With r²SCAN, we obtain for tetragonal rhodium ruthenium oxide (RhRuO4) (space group I41md, tetragonal) a resistivity–mean free path product along the worst axis of 32.7 ×10⁻¹⁶ Ω m². Calculations on trigonal calcium uranium tantalum oxide (CaUTaO6) (space group P-31c, trigonal) with r2SCAN+U shifted to the HSE06 gap yield a static index of refraction (electronic only) of 2.00, a high-frequency dielectric constant of 4.01, an index of refraction at 589 nm of 2.05, a long-wavelength Δn of 0.211, a birefringence value (Δn) at λ = 589 nm of 0.231 and a V-number of 32.